Q: What does DFT (PBEsol) give for B₈N₄As₃P [No. 160]?
A: The calculated band gap is 0.0 eV.

Q: What does DFT (PBE) give for ScAlO₃(001) [No. 12] (d_slab = 11.5 Å)?
A: The avg. NN distance rNN is 1.826 Å, the z_max − z_min of the slab's atomic positions is 10.35 Å and the separation of the closest pair of atoms is 1.751 Å.

Q: What does DFT (PBEsol) give for Al substituting for Si (site 1 of 2) in SnGe3Si2N8 [Pm] (1 in 4) (remark: doubtful: the moment doesn't fit the electron count, so bands are partly filled on this k-mesh)?
A: The net magnetic moment of the simulation cell (spin only) is 0.671 μ_B and the maximum atom-resolved spin moment is 0.165 μ_B.

Q: What does DFT (PBE) give for a neutral Ge vacancy (site 2 of 5) in Ge5Si11 [Pm] (32-atom cell, Ge-rich)?
A: The E_f is 2.5 eV.